YAuCuIn (space group #216) was studied in r²SCAN+SOC, where its density of states within about 0.2 eV of the Fermi level equals 0.356 states/eV per atom and its mean Fermi velocity equals 7.215 10⁵ m/s.
Within r²SCAN+D3(BJ), Ca₃Mg₂Ag(110) (space group #123) (5.2 Å film) is found to have a density of states within about 0.2 eV of the Fermi level of 0.719 states/eV per atom.
Within DFT-PBEsol, MnCo(100) (space group #51) (7.8 Å film) is found to have a density of states within about 0.2 eV of the Fermi level of 1.441 states/eV per atom.
Within DFT (r2SCAN), VRh(110) (space group #123) (9.5 Å film) is found to have a density of states within about 0.2 eV of the Fermi level of 1.055 states/eV per atom.
Within OFR2, Ba₅O₄ (space group #87) is found to have a density of states within about 0.2 eV of the Fermi level of 0.347 states/eV per atom.
Hf4C2SbAs (space group P-6m2) was studied in MVS, where its density of states within about 0.2 eV of the Fermi level equals 0.464 states/eV per atom.
Within DFT-PBEsol, Ta₅Pd(100) (space group #65) (9.2 Å film) is found to have a density of states within about 0.2 eV of the Fermi level of 1.100 states/eV per atom.
Within r²SCAN-L, IrPtGe₄(110) (space group #141) (8.4 Å film) (remark: doubtful) is found to have a density of states within about 0.2 eV of the Fermi level of 0.458 states/eV per atom.
Y₄CuIn(110) (space group #11) (8.3 Å film) was studied in DFT-PBEsol, where its density of states within about 0.2 eV of the Fermi level equals 1.064 states/eV per atom.
NiCu₄(110) (space group #87) (4.0 Å film) was studied in hybrid DFT (HSE06) (remark: doubtful), where its density of states within about 0.2 eV of the Fermi level equals 0.347 states/eV per atom.
Within r²SCAN+D4, Mg₂Ga₂Al₃(110) (space group #12) (11.2 Å film) (remark: doubtful) is found to have a density of states within about 0.2 eV of the Fermi level of 0.312 states/eV per atom.
Within hybrid DFT (HSE06), Pt₄Ag(101) (space group #87) (9.9 Å film) is found to have a density of states within about 0.2 eV of the Fermi level of 0.769 states/eV per atom.
Within DFT (r2SCAN), the (100) surface of LaFeGe3 (space group I4mm) (8.6 Å film) (remark: doubtful: the cells may be in different spin or electronic states, so their differences needn't come from the stated change) is found to have a density of states within about 0.2 eV of the Fermi level of 0.418 states/eV per atom.
Within hybrid DFT (HSE06), Hf₂IrPd (space group #63) is found to have a density of states within about 0.2 eV of the Fermi level of 0.427 states/eV per atom.
Fe₂MnGeN (space group #140) was studied in hybrid DFT (HSE06) (remark: not the ground state), where its density of states within about 0.2 eV of the Fermi level equals 0.208 states/eV per atom, its spin polarisation near the Fermi level equals -6.04 % and its largest spin moment on one atom equals 3.076 μB.
Within hybrid DFT (HSE06), the (010) surface of TiAl5 (space group Cmmm) (12.5 Å film) is found to have a density of states within about 0.2 eV of the Fermi level of 0.393 states/eV per atom.